r2SCAN-D4//ωB97X-D3(BJ) run on gaseous SCl2, name: sulfur dichloride finished: adiabatic ionization energy = 9.19 eV
DFT-r2SCAN run on cubic NaCl [Fm-3m], (111) surface plane, slab thickness 16.2 Å, surface cell 1×1, ions relaxed, plane spacing d = 1.62 Å at the cut, as-cut terminations Na and Cl, Cl side, Na atom at depth 1.42 Å (outermost atom at 0) (remark: may depend on the slab's thickness) finished: out-of-plane displacement Δz from the bulk site (positive outward) = 0.26 Å, magnitude of the lateral shift from the unrelaxed bulk position = 0.00 Å, Bader charge = 0.87 e, closest Na-Cl contact = 2.69 Å, atomic magnetic moment = 0.00 Bohr magnetons
B2GP-PLYP-D3(BJ)//ωB97X-D3(BJ) run on reaction CHFCl2(g) → CHFCl(g) + Cl(g) (remark: not checked against measurements) finished: BDE at 0 K = 3.31 eV
HSE06 on r2SCAN geometries run on amorphous InGaZnO4, In atom (bonded to 6 O at 2.11 to 2.49 Å), pristine structure from quench run 1 (remark: such values missed their lab check, which had only other elements; a learned potential made the glass; the sign means little, as η is near 1) finished: nuclear quadrupole interaction constant C_Q(¹¹⁵In) = 168 MHz
CCSD(T)//ωB97X-D3(BJ) run on gas-phase dissociative ionization e⁻ + Si(iBu)F2 → SiF2⁺ + iBu + 2 e⁻ (remark: not checked against measurements) finished: thermodynamic threshold energy at 0 K = 12.39 eV
optB88-vdW//r2SCAN+rVV10 run on Cu(100), with half a layer of Cl in fourfold hollows (c(2×2)), reaction Cl* + H2 → H* + HCl, 1.01 nm² cell (remark: r2SCAN+rVV10 missed its lab check on barriers) finished: ΔE‡ (from the adsorbed state) = 1.43 eV, transition-state energy referenced to the reactants at infinite separation = 1.36 eV
LAK on r2SCAN geometries run on a-GaZnO (Ga:Zn = 2:1), Zn atom (bonded to 4 O; 3.20 Å from the defect) at an O vacancy holding one H (charge +1; as H on metal; the missing O was bonded to 2 Ga and 2 Zn; nearest metals Ga at 1.8 Å, Zn at 2.1 Å, Ga at 2.4 Å, Zn at 2.6 Å and Ga at 3.4 Å) (remark: such values missed their lab check; a learned potential made the glass) finished: ⁶⁷Zn quadrupolar coupling constant C_Q = 33.3 MHz
PBE0-D3(BJ)//ωB97X-D3(BJ) run on the gas-phase dissociative electron attachment e⁻ + CHFI2 → CFI2⁻ + H (remark: not checked against measurements) finished: thermodynamic threshold energy at 0 K = 1.47 eV